With r2SCAN, we obtain for ScFeB2 (Pnma) a maximum local magnetic moment of 1.30 μB, a volume magnetization μ$_{0M}$ of 0.30 T, a magnitude of the spin polarisation P at the Fermi energy of 37 % and an energy change from FM to the most stable non-FM ordering of 20 meV per magnetic atom.